Calculated properties

Task: estimate the HSE06 + Boltzmann transport with a constant mean free path result for cubic ScNi₄Sn in F4̄3m, no. 216 (geometry optimized at the r²SCAN level) (remark: the same calculation in r2SCAN missed its lab check).
Answer: ordinary RH at 295 K (low-field limit, negative if electron-like) 1.62 ×10⁻¹⁰ m³/C